First-principles data

Formula	Space group	measured	Functional	Δn (HSE06)	n_HSE06
PtSnSe	P2₁3, no. 198	-	HSE06, on the structure from r2SCAN+rVV10, of the electrons alone, at long wavelengths	0.000	4.442
Sc2Zr8Ir9AuSb10	Cm	-	HSE06, on the structure from r2SCAN+rVV10, of the electrons alone, at long wavelengths	0.011	3.733
La2Ti4O11	R3c	-	HSE06, on the structure from r2SCAN, of the electrons alone, at long wavelengths	0.079	2.315
aluminium nitride	R3̄c, no. 167	AlN (P63mc): refractive index 2.11 (at 1550 nm, 300 K)	HSE06, on the structure from r2SCAN, of the electrons alone, at long wavelengths	0.003	1.847